Calculated properties

Formula	Space group	System	Functional	H adsorption energy (PBE) [eV]
Pt3B	Cm	(001) surface plane	DFT-PBE	-0.34